DFT results

Within r²SCAN with HSE06's shift, amorphous 46B2O3-54SrO (mol%) (remark: a learned potential made the glass) is found to have a calculated Tauc gap of 6.405 eV and a refractive index at 633 nm of 1.629.
amorphous 37Ta2O5-38.4TiO2-24.7SiO2 (mol%) was studied in r²SCAN with HSE06's shift (remark: a learned potential made the glass), where its calculated Tauc gap equals 4.539 eV and its refractive index at 633 nm equals 2.037.
Within r²SCAN with HSE06's shift, a-As41S59 (remark: a learned potential made the glass; this method failed a lab check: Tauc gap, between like materials) is found to have a calculated Tauc gap of 2.120 eV.
Within r²SCAN with HSE06's shift, a-Si0.84Zr0.16O0.301N1.133 (remark: a learned potential made the glass) is found to have a calculated Tauc gap of 3.472 eV and a refractive index at 633 nm of 2.082.
Within r²SCAN with HSE06's shift, amorphous Ti46Ta34Al20 oxide (remark: a learned potential made the glass) is found to have a calculated Tauc gap of 4.230 eV and a refractive index at 633 nm of 2.130.
amorphous 78.8HfO2-13.9Ta2O5-7.3La2O3 (mol%) was studied in r²SCAN with HSE06's shift (remark: a learned potential made the glass), where its calculated Tauc gap equals 5.022 eV and its refractive index at 633 nm equals 2.087.
a-Si0.74Mg0.17B0.09O0.663N0.748 was studied in r²SCAN with HSE06's shift (remark: a learned potential made the glass), where its calculated Tauc gap equals 4.886 eV and its refractive index at 633 nm equals 1.802.
Within r²SCAN with HSE06's shift, amorphous 35.1Al2O3-32.4HfO2-21.6ZrO2-10.8TiO2 (mol%) (remark: a learned potential made the glass) is found to have a calculated Tauc gap of 4.176 eV and a refractive index at 633 nm of 1.941.
amorphous Hf62Zr16Al11La11 oxide was studied in r²SCAN with HSE06's shift (remark: a learned potential made the glass), where its calculated Tauc gap equals 5.343 eV and its refractive index at 633 nm equals 2.062.
Within r²SCAN with HSE06's shift, a-Si0.67B0.33O1.475N0.24 (remark: a learned potential made the glass) is found to have a calculated Tauc gap of 5.890 eV and a refractive index at 633 nm of 1.538.
a-As32Ge30Te38 was studied in r²SCAN with HSE06's shift (remark: a learned potential made the glass; this method failed a lab check: Tauc gap, between like materials), where its calculated Tauc gap equals 0.396 eV.
Within r²SCAN with HSE06's shift, amorphous 44.2Al2O3-22.1Li2O-23SiO2-10.6P2O5 (mol%) (remark: a learned potential made the glass) is found to have a calculated Tauc gap of 6.292 eV and a refractive index at 633 nm of 1.602.